Computed values

We ran LAK on r²SCAN geometries on a Zn atom (with a share of the trapped electrons; neighbours O at 1.98, 2.17 and 2.20 Å; nearest metal In at 2.58 Å; 1.57 Å from the defect) at an O vacancy holding one H (charge -1; as H on metal; the missing O was bonded to 1 In, 1 Ga and 1 Zn; nearest metals Zn at 1.6 Å, In at 2.0 Å, Ga at 2.5 Å, Zn at 3.1 Å and Zn at 3.5 Å) in non-crystalline InGaZnO4 formed by cooling at 270 kelvin per picosecond (remark: such values missed their lab check; a learned potential made the glass; it may ionize in a larger cell; metals trap two of the electrons, and in HSE06 such forms are almost never as stable as charge +1; includes a lasting rearrangement of the glass) and found that its quadrupole coupling C_Q of ⁶⁷Zn is -26.4 MHz and its field-gradient asymmetry η is 0.52.